We ran DFT (r2SCAN) on antifluorite lithium sulfide (Fm-3m) and found that its crystallographic density D_x is 1.65 g/cm³ and its ΔE vs. competing phases is -791 meV/atom. Experiment gives Li2S (Fm-3m) a density of 1.66 g/cm³ (given as specific gravity).
When a (001) slab of BaHfN2 (P4/nmm) (against: water) is calculated with HSE06, with the vacuum from r2SCAN, the ionisation energy calculated with HSE06 is 2.41 eV and the electron affinity (EA) from the HSE06 hybrid functional is 0.10 eV.
We ran r2SCAN+U on CsNiTiOF5 (Imma) and found that its formation enthalpy is -3.06 eV atom⁻¹.
We ran DFT (r2SCAN) on Pb2ZnF6 (Fm-3m) and found that its calculated band gap is 3.47 eV.